MoTa₂Te₆ (C2/m) by SCAN (remark: doubtful) -> density of states within about 0.2 eV of the Fermi level 0.283 states/eV per atom
Ga₂Co₂Ge (P3̄m1), ε_biax = +1% in the (0001) plane by N12 -> density of states within about 0.2 eV of the Fermi level 0.665 states/eV per atom, energy relative to the unstrained cell 2.377 meV/atom, mean in-plane stress, positive in tension 3.024 GPa
Sc₂MgN (P6₃/mmc), +3% (0001) biaxial strain, out-of-plane dimension fixed by vdW-DF -> density of states within about 0.2 eV of the Fermi level 1.054 states/eV per atom
In₃Sb₂As (I4/mmm) by r2SCAN -> density of states within about 0.2 eV of the Fermi level 0.545 states/eV per atom